Formula  Space group  System  Functional  Remark  Result
rock-salt MgO  -  sodium atom occupying a magnesium lattice site complexed with a boron atom occupying a magnesium lattice site, charge 0, Cs symmetry, local vibrational mode: the 2nd highest of 4  DFT-r2SCAN  its lab check passed, but had no case like this  harmonic vibrational frequency shift on substituting ¹⁰B for the defect's ¹¹B 39.2 cm⁻¹
hexagonal GaN  -  hydrogen interstitial complexed with a scandium atom occupying a gallium lattice site, charge +1, Cs symmetry, local vibrational mode: the highest of 5, mainly a stretch of N-H  DFT-r2SCAN  -  Δω_harm (H→D at the defect) -900.2 cm⁻¹; ν(H)/ν(D) (harmonic, H → D at the defect) 1.369; harmonic ¹⁴N → ¹⁵N isotope shift for an N atom 1.02 Å from the defect H atom -7.2 cm⁻¹
α-quartz SiO2  -  oxygen vacancy complexed with a boron atom occupying a silicon lattice site, charge 0, C1 symmetry, local vibrational mode: the 2nd highest of 4  DFT-r2SCAN  its lab check passed, but had no case like this  harmonic vibrational frequency shift on substituting ¹⁰B for the defect's ¹¹B 36.6 cm⁻¹
zinc-blende InP  F-43m  N on P's site next to O on P's site, charge 0, Cs symmetry, local vibrational mode: the 3rd highest of 6, mainly a stretch of In-N  DFT-r2SCAN  -  change in harmonic vibrational frequency upon ¹⁸O labeling of the ¹⁶O atom of the defect -0.2 cm⁻¹; harmonic wavenumber shift Δν for ¹⁵N-for-¹⁴N substitution at the defect's nitrogen atom -12.5 cm⁻¹
HfZrO4  Pc  F on O's site next to interstitial H, polar orthorhombic phase, Hf and Zr in alternate (001) planes, charge -2, at a 3-fold site of O, C1 symmetry, local vibrational mode: the 2nd highest of 3  DFT-r2SCAN  -  Δω_harm (H→D at the defect) -358.5 cm⁻¹; ν(H)/ν(D) (harmonic, H → D at the defect) 1.385
monoclinic HfO2  -  hydrogen interstitial complexed with an yttrium atom occupying a hafnium lattice site, charge 0, C1 symmetry, local vibrational mode: the highest of 2, mainly a stretch of O-H  DFT-r2SCAN  -  Δω_harm (H→D at the defect) -961.5 cm⁻¹; ν(H)/ν(D) (harmonic, H → D at the defect) 1.376; change in harmonic vibrational frequency on ¹⁸O labelling of one ¹⁶O lying 0.98 Å from the H of the defect -10.9 cm⁻¹
monoclinic ZrO2  P21/c  C on O's site next to interstitial H, charge +1, at a 3-fold site of O, C1 symmetry, local vibrational mode: the highest of 3, mainly a stretch of C-H  DFT-r2SCAN  -  Δω_harm (H→D at the defect) -830.6 cm⁻¹; ν(H)/ν(D) (harmonic, H → D at the defect) 1.366; ¹²C→¹³C isotope shift of the harmonic frequency for the defect's C atom -8.3 cm⁻¹
α-Al2O3  R-3c  hydrogen interstitial complexed with a germanium atom occupying an aluminum lattice site, charge -2, C3 symmetry, local vibrational mode: the highest of 2, mainly a stretch of Ge-H  DFT-r2SCAN  rough, as the stretch pulls hard on its neighbours  Δω_harm (H→D at the defect) -704.2 cm⁻¹; ν(H)/ν(D) (harmonic, H → D at the defect) 1.404